Computed values

MACE-MPA-0 (machine-learned potential) gives Np2NSb (R-3m) a frequency of the lowest Γ-point optical mode (negative values denote imaginary frequencies) of 76.80 cm⁻¹.